Simulation summary

TiMo3S5Se3 [Cm, no. 8], antimony incorporated on the molybdenum sublattice (site 3 of 3), 1 in 6 / vdW-DF3-opt2 (remark: doubtful: it includes the strain energy of another functional's geometry) / substitutional energy: 3.89 eV